DFT results

Crystal & Case & Theory & Remark & Intrinsic-atomic-orbital (IAO) charge of O (ground state) [e] \\
\hline
SiO2-on-silicon system with (110) substrate orientation & O atom (bonded to 1 H at 1.00 Å and 2 Si at 1.74 Å; bonded to the added H; 2.6 Å into the amorphous SiO2 from the interface) at interstitial H (charge +1; 3.0 Å into the amorphous SiO2 from the interface) in a stack & HSE & one small model of the interface & -0.76 \\